PET-OMat-S (machine-learned potential) gives Mo2Ni in I4/mcm an atomic volume of 14.1 Å³ per atom.